Calculated properties

[r2SCAN meta-GGA] GeLiLuPd (F-43m), point defect Zr_Lu, 1 out of 8 (remark: doubtful): ΔE_sub = 0.88 eV
[PET-OMat-S (machine-learned potential)] In2SSe3Zn (Cm): bulk elastic modulus = 36 GPa
[DFT (PBEsol)] Co2P2O7 (P21/c), (010) surface, 4.8 Å film (remark: not the ground state): surface energy = 0.70 J/m2
[HSE12] Cd4PbTe5 (Imm2), (100) slab, 9.2 Å thick film: electron affinity (EA) = 3.31 eV
[HSE06 hybrid DFT] O8Ti3V (Immm), point defect O_i×, 36-atom simulation cell: DOS near E_F (about ±0.4 eV) = 0.000 states/eV per atom, total spin magnetic moment of the cell = 1 μB, largest single-site spin moment (m_max) = 0.829 μB
[HSE12s] MnAl5 (P-62m), (10-10) surface, 4.0 Å film (remark: doubtful: it includes the strain energy of another functional's geometry): surface energy = 0.03 J/m2
[DFT-LDA] Cd3Mg2S3Te2 (Cm), point defect Bi_S (site 2 of 3), 1 out of 9 (remark: doubtful: it includes the strain energy of another functional's geometry): ΔE_sub = 2.48 eV
[DFT (PBEsol)] Bi2Ge3O9 (P63/m), Re substituting for Bi, 1 in 4: total spin magnetic moment of the cell = 2 μB